Computed values

We ran RPBE//r²SCAN+rVV10 on the reaction Hf(acac)2* + F* + Hacac(g) → Hf(acac)3* + HF(g) at a top Hf atom (originally bonded to 6 F) on amorphous HfF4 (1.39 nm² cell) (remark: not checked against measurements; a state may be metastable; crowded by its periodic images; includes a rearrangement of the surface; one site of one small amorphous model) and found that its reaction energy of the ligand's uptake is 1.51 eV.

When a regular Si-Si bond with added 2 F (charge 0; 0.6 Å into the Si from the interface; nearest its centre are Si at 1.3 Å, O at 1.6 Å and O at 1.6 Å) in a stack of Si(001)–SiO2 interface model 3 is calculated with PBEsol on HSE06 geometries (remark: atoms' shifts narrowly missed their lab check; one small model of the interface; atoms move off their sites), the initial-state O 1s binding-energy shift caused by the defect (one atom 4.1 Å from the defect's centre, the higher in value of 2 sorts there) is 0.05 eV, the initial-state O 1s binding-energy shift caused by the defect (one atom 4.3 Å from the defect's centre) is -0.06 eV, the initial-state Si 2p binding-energy shift caused by the defect (one atom 4.3 Å from the defect's centre, the lower in value of 2 sorts there) is -0.03 eV, the initial-state Si 2p binding-energy shift caused by the defect (one atom 4.3 Å from the defect's centre, the higher in value of 2 sorts there) is 0.18 eV, the initial-state Si 2p binding-energy shift caused by the defect (one atom 4.7 Å from the defect's centre) is 0.01 eV and the initial-state O 1s binding-energy shift caused by the defect (one atom 4.8 Å from the defect's centre) is -0.20 eV.